Gd2Re3Si5 (space group P4/mnc, no. 128), 155Gd Mössbauer parameters / r²SCAN / isomer shift δ at the Gd site referred to a source embedded in SmPd3 0.54 mm/s / eQV_zz(Gd) 5.70 mm/s / principal component of the electric field gradient at the gadolinium site 13.0 ×10²¹ V/m² / EFG asymmetry parameter η at the Gd site 0.25